{"compound": "cubic indium sesquioxide", "system": "rhodium incorporated on the indium sublattice (Rh(In)), charge +2, spin 1, on the In site with 6 O at a mean 2.18 Å, about Ci symmetry, nucleus: In with 6 O at 2.12 to 2.28 Å, 3.35 Å from the atom with the most spin, mean of 2 alike", "method": "DFT-HSE06", "e²Qq/h of ¹¹⁵In [MHz]": 156, "quadrupolar asymmetry parameter ηQ": 0.60, "∫(ρ↑ − ρ↓) dV over the atom's Voronoi cell [electrons]": -0.001}
{"compound": "monoclinic InGaZnO4", "space_group": "P2/m", "system": "Tc dopant on a Ga site, Ga and Zn ordered in rows, charge 0, spin 2, about Cs symmetry, nucleus: In with 6 O at 2.15 to 2.29 Å, 3.77 Å from the atom with the most spin", "method": "DFT-HSE06", "e²Qq/h of ¹¹⁵In [MHz]": 224, "quadrupolar asymmetry parameter ηQ": 0.52, "∫(ρ↑ − ρ↓) dV over the atom's Voronoi cell [electrons]": 0.003, "spin-up minus spin-down s occupation in the atom's PAW sphere [electrons]": 0.001, "Np↑ − Np↓ in the atom's PAW sphere [electrons]": 0.001, "atomic d spin population ρd (PAW sphere) [electrons]": 0.001}
{"compound": "alpha-gallium mononitride", "system": "indium–manganese defect pair (In(Ga)–Mn(Ga)), charge +2, spin 1, about C1 symmetry, nucleus: In with 4 N at 2.08 to 2.18 Å, part of the defect, 3.25 Å from the atom with the most spin", "method": "r²SCAN on HSE06 geometries", "e²Qq/h of ¹¹⁵In [MHz]": 207, "∫(ρ↑ − ρ↓) dV over the atom's Voronoi cell [electrons]": 0.009}